| compound | symmetry | case | functional | remark | result |
|---|---|---|---|---|---|
| Hf2Sn3Te10 | P-3m1, trigonal | - | LDA | doubtful: it includes the strain energy of another functional's geometry | ΔH_f -0.35 eV atom⁻¹ |
| CaWF6 | Fm-3m, cubic | - | LAK | doubtful: it includes the strain energy of another functional's geometry | ΔH_f -3.12 eV atom⁻¹ |
| Ag2MnSeO6 | R3, rhombohedral | cell parameters taken from Ag2MnTeO6 | r2SCAN | - | net spin moment 0.30 μB/atom |
| Ba2TaTiO6 | P4/mmm | - | MACE-MPA-0 (machine-learned potential) | - | lowest Γ-point phonon frequency excluding acoustic modes (imaginary reported as negative) 96.77 1/cm |